DFT results

- Tc + Tc system (two neutral atoms in free space), lowest state found, impact parameter b = 0, vs. Ecm: scalar-relativistic MP2 (remark: not checked against measurements; less sure, as one determinant describes the pair poorly; far from CCSD(T), as second order isn't enough) r_min at 1 eV 1.530 Å, r_min at 3 eV 1.504 Å, r_min at 10 eV 1.433 Å
- K–Rh pair (neutral atoms, isolated), lowest state found, impact parameter b = 0, vs. Ecm: scalar-relativistic PBE0 (remark: not checked against measurements) r_min at 1000 eV 0.575 Å, r_min at 3000 eV 0.3927 Å